Computed values

At the r2SCAN+rVV10 level, C12H16Cl2N2O [P-1, #2] shows an electron density of states mass of 5.8 m_e, an effective density of conduction states at 300 K of 3.5e+20 per cm³, a distance to the next conduction band of 0.16 eV, a hole mass of 19 m_e, a hole density of states mass of 9.7 m_e and an effective density of valence states at 300 K of 7.5e+20 per cm³.
At the r2SCAN meta-GGA level, MgAc2PbO6 [P2_1/c, #14] shows an electron density of states mass of 0.53 m_e, an effective density of conduction states at 300 K of 9.8e+18 per cm³, a distance to the next conduction band of 1.02 eV, a hole mass of 1.5 m_e, a hole density of states mass of 1.4 m_e and an effective density of valence states at 300 K of 4.2e+19 per cm³.
At the r2SCAN meta-GGA level, Na2ZnPH [P21/m] shows an electron density of states mass of 1.0 m_e, an effective density of conduction states at 300 K of 2.7e+19 per cm³, a distance to the next conduction band of 0.00 eV, a hole mass of 0.48 m_e, a hole density of states mass of 2.1 m_e and an effective density of valence states at 300 K of 7.8e+19 per cm³.
At the r2SCAN+rVV10 level, Ga2Fr2As2O [C2/m, #12] shows an electron density of states mass of 0.74 m_e, an effective density of conduction states at 300 K of 1.6e+19 per cm³, a distance to the next conduction band of 0.99 eV, a hole mass of 2.0 m_e, a hole density of states mass of 5.2 m_e and an effective density of valence states at 300 K of 3e+20 per cm³.
At the r2SCAN+U level, MnCoLi3O6 [C2, #5] shows an electron density of states mass of 4.5 m_e, an effective density of conduction states at 300 K of 2.4e+20 per cm³, a distance to the next conduction band of its spin of 0.23 eV, a distance to the conduction bottom of the other spin of 0.70 eV, a hole mass of 2.4 m_e and a hole density of states mass of 2.4 m_e.
At the r2SCAN meta-GGA level, TaRhGaO6 [P4_2nm, #102] shows an electron density of states mass of 11 m_e, an effective density of conduction states at 300 K of 8.9e+20 per cm³, a distance to the next conduction band of its spin of 0.00 eV, a hole mass of 3.1 m_e, a hole density of states mass of 4.2 m_e and an effective density of valence states at 300 K of 2.1e+20 per cm³.
According to r2SCAN meta-GGA, AcCmZr2O7 [Imma] has an electron density of states mass of 0.62 m_e, an effective density of conduction states at 300 K of 1.2e+19 per cm³, a distance to the next conduction band of its spin of 0.45 eV, a hole mass of 8.2 m_e, a hole density of states mass of 12 m_e and an effective density of valence states at 300 K of 1.1e+21 per cm³.
According to r2SCAN+rVV10, CdHg3S4 [Pmn2_1, #31] has an electron density of states mass of 0.045 m_e, an effective density of conduction states at 300 K of 2.4e+17 per cm³, a distance to the next conduction band of 1.58 eV, a hole mass of 0.97 m_e, a hole density of states mass of 1.4 m_e and an effective density of valence states at 300 K of 4.2e+19 per cm³.
According to r2SCAN meta-GGA, Ba5O13P3 [P6_3/m, #176] has an electron density of states mass of 11 m_e, an effective density of conduction states at 300 K of 8.9e+20 per cm³, a distance to the next conduction band of its spin of 4.26 eV, a hole mass of 12 m_e, a hole density of states mass of 13 m_e and an effective density of valence states at 300 K of 1.1e+21 per cm³.
According to r2SCAN+rVV10, K2SeS5 [P1, #1] has an electron density of states mass of 2.5 m_e, an effective density of conduction states at 300 K of 9.7e+19 per cm³, a distance to the next conduction band of 0.64 eV, a hole mass of 3.3 m_e, a hole density of states mass of 4.4 m_e and an effective density of valence states at 300 K of 2.3e+20 per cm³.
According to HSE06+SOC, Cu2HgSnTe4 [I-42m] has an electron density of states mass of 0.27 m_e, an effective density of conduction states at 300 K of 3.5e+18 per cm³, a hole mass of 0.38 m_e, a hole density of states mass of 0.28 m_e and an effective density of valence states at 300 K of 3.6e+18 per cm³.
At the r2SCAN+rVV10 level, NpBi3Tl3Se8 [R-3m, #166] shows an electron density of states mass of 0.29 m_e, an effective density of conduction states at 300 K of 3.9e+18 per cm³, a distance to the next conduction band of its spin of 0.11 eV, a hole mass of 0.46 m_e, a hole density of states mass of 0.41 m_e and an effective density of valence states at 300 K of 6.5e+18 per cm³.
According to r2SCAN meta-GGA, PmTm3S6 [P21/m] has an electron density of states mass of 0.80 m_e, an effective density of conduction states at 300 K of 1.8e+19 per cm³, a distance to the next conduction band of 0.63 eV, a hole mass of 0.73 m_e, a hole density of states mass of 1.0 m_e and an effective density of valence states at 300 K of 2.5e+19 per cm³.
According to r2SCAN meta-GGA, LaS2 [Pnma, #62] has an electron density of states mass of 0.45 m_e, an effective density of conduction states at 300 K of 7.6e+18 per cm³, a distance to the next conduction band of 0.31 eV, a hole mass of 0.79 m_e, a hole density of states mass of 2.6 m_e and an effective density of valence states at 300 K of 1.1e+20 per cm³.
According to r2SCAN meta-GGA, Sr2Sc2B4O11 [P-1, #2] has an electron density of states mass of 11 m_e, an effective density of conduction states at 300 K of 9.1e+20 per cm³, a distance to the next conduction band of 0.07 eV, a hole mass of 4.6 m_e, a hole density of states mass of 4.9 m_e and an effective density of valence states at 300 K of 2.7e+20 per cm³.
At the r2SCAN+rVV10 level, C4H9FeN2O2S [C2/m] shows an electron density of states mass of 19 m_e, an effective density of conduction states at 300 K of 2e+21 per cm³, a distance to the next conduction band of its spin of 0.38 eV, a hole mass of 31 m_e, a hole density of states mass of 12 m_e and an effective density of valence states at 300 K of 1.1e+21 per cm³.